1. Sn-doped AlAs (F-43m, 6.8×10²⁰ cm⁻³, 3.12% of Al sites substituted), regularly spaced neutral dopants, constrained to the pristine r2SCAN cell, no SO coupling: TASK on r2SCAN geometries (remark: not checked against measurements; dopant states pin the Fermi level, so the carrier count is an estimate) magnetic moment per dopant 0.78 μB, magnetic moment on Sn 0.12 μB, magnetic moment on Sn's neighbors 0.20 μB
2. α-cristobalite SiO₂(101) surface with 4.9 single silanol groups/nm², reaction O-GaEt2* + N2O → O-GaEt(OEt)* + N2 (oxidant's insertion; following O-H* + GaEt3 → O-GaEt2* + C2H6; the grafted Ga is bonded to one O and one OH of the surface), 1.63 nm² surface cell: HSE06-D3(BJ)//r2SCAN+rVV10 with a ωB97M-V cluster correction (remark: not checked against measurements) adsorption energy before reaction (negative if bound) -0.25 eV, reaction energy (from the separated reactants to the separated products) -3.72 eV, reaction energy (from the separated reactants to the adsorbed products, before desorption) -3.86 eV, desorption energy of the gaseous product 0.14 eV
3. c-BN, boron-site beryllium neighboring boron-site beryllium, charge -1, spin 1/2, about C2v symmetry, nucleus: N with 3 B at 1.53 to 1.55 Å and 1 Be at 1.68 Å, 2.6 Å from the atom with the most spin, mean of 2 alike: r2SCAN on HSE06 geometries quadrupole coupling eQVzz/h of ¹⁴N -1.25 MHz, net spin on the atom (in its Voronoi cell) 0.102 electrons
4. θ-Al₂O₃, oxygen-site fluorine neighboring aluminum-site hafnium, charge -1, spin 1/2, on the O site with 3 Al at a mean 1.83 Å and the Al site with 6 O at a mean 1.93 Å, about C1 symmetry, nucleus: Al with 6 O at 1.85 to 1.98 Å, 3.15 Å from the atom with the most spin: PBEsol on HSE06 geometries (remark: the isotropic part lacks core polarization) isotropic ²⁷Al hyperfine coupling a 35.6 MHz, axial ²⁷Al hyperfine coupling b (A∥ = a + 2b) 1.15 MHz
5. In-Zn-O in the amorphous phase (In:Zn at. ratio 5:1), O atom (bonded to 2 In and 1 Zn; 3.68 Å from the defect) at an O vacancy (charge 0; the missing O was bonded to 4 In; nearest metals In at 1.9 Å, In at 2.3 Å, In at 2.5 Å, In at 2.7 Å and Zn at 3.1 Å): HSE06 on r2SCAN geometries (remark: such values missed their lab check; a learned potential made the glass; it may ionize in a larger cell) quadrupole coupling C_Q of ¹⁷O 5.29 MHz
6. Re(0001) with adsorbed HBr and no other surface species or termination layer, molecular adsorption, coverage 0.95 nm⁻²: RPBE (remark: at best metastable, as a reacted form is lower in r2SCAN+rVV10) shortest bond from adsorbate Br to surface Re 3.00 Å
7. clean m-HfO₂(001), C atom (bonded to O, and to O and Hf of the surface) of intact adsorbed CO, adsorbed at a surface density of 0.95 × 10¹⁴ per cm²: PBEsol ΔSCF on r2SCAN+rVV10 geometries (remark: not checked against measurements; the surface is metastable, as it has a lower form; a bond of the surface opens; less sure, as electrons probably drifted into a level that the hole pulls down) core-level C 1s binding-energy shift (relative to C bonded to O in gaseous CO) -3.27 eV
8. GaN, nitrogen-site arsenic neighboring gallium-site boron, charge +1, spin 1/2, about Cs symmetry, nucleus: B with 3 N at 1.57 Å and 1 As at 2.22 Å, part of the defect, 2.22 Å from the atom with the most spin: r2SCAN on HSE06 geometries quadrupole coupling eQVzz/h of ¹¹B 2.29 MHz, net spin on the atom (in its Voronoi cell) 0.060 electrons
9. AlI₃ at Al-terminated TiAl(110) (γ phase) precovered by 6.6 I per nm², 1.37 nm² surface supercell: RPBE//rev-vdW-DF2 (remark: the same calculation in rev-vdW-DF2 missed its lab check on clean surfaces; the surface itself rearranges; the layer rearranges into a higher form than its reference, and a lower one may exist; an adsorbed state may be short-lived; may include a further rebuilding of the surface) adsorption energy (negative if bound) 3.20 eV
10. amorphous In-Ga-Zn-O (In:Ga:Zn = 3:1:1), In atom (bonded to 5 O at 2.03 to 2.59 Å), quenched, defect-free, sample ID 8: r2SCAN (remark: such values missed their lab check, which had only other elements; a learned potential made the glass) quadrupole coupling C_Q of ¹¹⁵In 251 MHz, field-gradient asymmetry η 0.76
11. bare Pt(111), Si atom (in Cl2Si; bonded to 2 Cl, and to 2 Pt of the surface) of reacted SiH2Cl2 (split into Cl2Si (on Pt) and 2 × H (on Pt)), coverage 0.94 per nm²: r2SCAN on r2SCAN+rVV10 geometries (remark: other products may be lower) Bader charge of Si (ground state) 2.41 e, Bader charge of Si (with the core hole, counting its charge) 1.34 e, adsorbate's gain of Bader electrons with the core hole (which overstates the charge transfer) 1.62
12. amorphous In-Ga-Zn-O (In:Ga:Zn = 3:2:1), In atom (bonded to 6 O; 3.03 Å from the defect) at interstitial H (charge +1; as a hydroxyl; nearest metals In at 2.5 Å, Zn at 2.5 Å, Zn at 2.8 Å, In at 2.9 Å and In at 3.0 Å): LAK on r2SCAN geometries (remark: such values missed their lab check, which had only other elements; a learned potential made the glass) quadrupole coupling C_Q of ¹¹⁵In 207 MHz
13. In-Ga-O in the amorphous phase (In:Ga at. ratio 2:1), O atom (bonded to 2 In and 1 Ga at 1.87 to 2.20 Å), quenched, defect-free, sample ID 5: r2SCAN (remark: such values missed their lab check; a learned potential made the glass) quadrupole coupling C_Q of ¹⁷O 4.15 MHz, field-gradient asymmetry η 0.56
14. RuCp2 adsorbed on AlN(0001), with OH on three in four of the top Al atoms and H2O on the rest, molecular adsorption, coverage 1.00 nm⁻²: r2SCAN+rVV10 (remark: not checked against measurements; the slab has an unscreened polarization field; the surface is metastable, as it has a lower form; a bond of the surface opens) adsorption energy (negative if bound) -0.57 eV
15. bare (110)-oriented molybdenum surface, Mo atom (bonded to 4 N, and to 3 Mo of the surface) of intact adsorbed Mo(NMe2)4, adsorbed at a surface density of 0.89 × 10¹⁴ per cm²: r2SCAN ΔSCF on r2SCAN+rVV10 geometries (remark: not checked against measurements; partly dissociated, with a bond stretched by over 18%; less sure for a transition metal in a compound) core-level Mo 3d5/2 binding-energy shift (relative to Mo bonded to 4 N in gaseous Mo(NMe2)4, after adding the adsorbate-free surface's work function) -0.61 eV, initial-state part of the Mo 3d5/2 shift (relative to Mo bonded to 4 N in gaseous Mo(NMe2)4, after adding the adsorbate-free surface's work function) 2.63 eV, final-state (screening) part of the Mo 3d5/2 shift (relative to Mo bonded to 4 N in gaseous Mo(NMe2)4, after adding the adsorbate-free surface's work function) -3.24 eV
16. Re substituting for Ni in amorphous Ni₅₀Ta₅₀, unweighted average over sites: PBEsol on r2SCAN geometries (remark: the same calculation in r2SCAN missed its lab check; a learned potential made the glass; only 2 sites gave a value; sites were chosen for an easy hop of the host's atom) activation energy of the vacancy hop relative to Ni's own (barrier difference less binding) -0.26 eV